Computed values

According to r2SCAN+rVV10, one Cs atom on free-standing pristine monolayer InSe (where it lands) (remark: the spin state depends on the k-mesh) has a m_Hirshfeld(Cs) of 0.01 Bohr magnetons and a total magnetic moment of 1 Bohr magnetons.